polar orthorhombic (Pca21) Hf0.75Zr0.25O2 with Ti on 3.12% of the cation sites, stress-free, one quasi-random Hf23Zr8TiO64 cell
functional: DFT (LDA)
remark: not checked against measurements
⟨ε∞⟩: 5.33

HfO₂ with the monoclinic P21/c structure, Tb acceptors on 6.25% of the cation sublattice, O-site vacancies (1.56%) providing charge compensation, unstressed, disorder represented by a single Hf₃₀Tb₂O₆₃ quasirandom cell
functional: r2SCAN+rVV10
remark: not checked against measurements
⟨ε∞⟩: 4.51

polar orthorhombic (Pca21) HfO2 with Y on 3.12% of the cation sites and P on 3.12% of the cation sites, stress-free, one quasi-random Hf30YPO64 cell
functional: DFT (LDA)
remark: not checked against measurements
⟨ε∞⟩: 5.06

tetragonal HfO₂:Ca,Mo (P42/nmc, 3.12% Ca and 3.12% Mo relative to all cations), unstressed, disorder represented by a single Hf₃₀CaMoO₆₄ quasirandom cell
functional: DFT (LDA)
remark: not checked against measurements
⟨ε∞⟩: 5.27

monoclinic Hf₀.₅Zr₀.₅O₂ (P21/c) alloyed with La and V at 9.38% and 9.38% of the metal sites, respectively, unstressed, disorder represented by a single Hf₁₃Zr₁₃La₃V₃O₆₄ quasirandom cell
functional: DFT (LDA)
remark: not checked against measurements
⟨ε∞⟩: 5.55

polar orthorhombic (Pca21) ZrO2 with La on 6.25% of the cation sites, Sc on 6.25% of the cation sites and compensating vacancies on 3.12% of the O sites, stress-free, one quasi-random Zr28La2Sc2O62 cell
functional: DFT (LDA)
remark: not checked against measurements; a more distorted form of the stress-free polar phase is lower
⟨ε∞⟩: 5.38

La-substituted m-phase HfO₂ (P21/c), cation-site fraction 12.5%, compensating vacancies on 3.12% of the O sites, dopants filling adjacent cation planes in turn with the planes normal to the polar phase's a axis, no applied stress or strain, modeled with a Hf₂₈La₄O₆₂ cell
functional: r2SCAN+rVV10
remark: not checked against measurements
⟨ε∞⟩: 4.54

Y,Ge-codoped polar orthorhombic (Pca2_1) HfO₂ with Y on 12.5% and Ge on 6.25% of the cation sites and compensating vacancies on 3.12% of the O sites, unstressed, disorder represented by a single Hf₂₆Y₄Ge₂O₆₂ quasirandom cell
functional: DFT-HSE06
remark: not checked against measurements
⟨ε∞⟩: 4.24

tetragonal (P42/nmc) HfO2 with Al on 3.12% of the cation sites, Y on 3.12% of the cation sites and compensating vacancies on 1.56% of the O sites, stress-free, one quasi-random Hf30AlYO63 cell
functional: DFT (LDA)
remark: not checked against measurements; the tetragonal cell is distorted, and is tetragonal only on average
⟨ε∞⟩: 5.06

HfO₂:Y (monoclinic P21/c, Y = 6.25% of cations, compensating V_O = 1.56% of O sites, adjacent cation planes ⊥ polar-phase b filled sequentially with Y), no applied stress or strain, modeled with a Hf₃₀Y₂O₆₃ cell
functional: DFT-PBEsol
remark: not checked against measurements
⟨ε∞⟩: 4.88

tetragonal (P42/nmc) HfO2 with Ca on 3.12% of the cation sites and Ta on 6.25% of the cation sites, stress-free, one quasi-random Hf29Ta2CaO64 cell
functional: r2SCAN+rVV10
remark: not checked against measurements; the tetragonal cell is distorted, and is tetragonal only on average
⟨ε∞⟩: 4.79

tetragonal ZrO₂:Sc,Mo (P42/nmc, 12.5% Sc and 6.25% Mo relative to all cations), unstressed, disorder represented by a single Zr₂₆Sc₄Mo₂O₆₄ quasirandom cell
functional: r2SCAN+rVV10
remark: not checked against measurements
⟨ε∞⟩: 5.16

tetragonal HfO₂:Ca,Ta (P42/nmc, 6.25% Ca and 12.5% Ta relative to all cations), unstressed, disorder represented by a single Hf₂₆Ta₄Ca₂O₆₄ quasirandom cell
functional: DFT-HSE06
remark: not checked against measurements; the tetragonal cell is distorted, and is tetragonal only on average
⟨ε∞⟩: 4.37

t-phase Hf₀.₂₅Zr₀.₇₅O₂ (P42/nmc) with 6.25% Gd (cation-site basis) and 1.56% compensating O vacancies (O-site basis), unstressed, disorder represented by a single Zr₂₃Hf₇Gd₂O₆₃ quasirandom cell
functional: DFT-PBEsol
remark: not checked against measurements
⟨ε∞⟩: 5.42

P21/c ZrO₂ co-doped with 3.12% La and 3.12% Sc on the cation sublattice, charge-compensated by vacancies on 1.56% of O sites, unstressed, disorder represented by a single Zr₃₀LaScO₆₃ quasirandom cell
functional: DFT-PBEsol
remark: not checked against measurements
⟨ε∞⟩: 5.26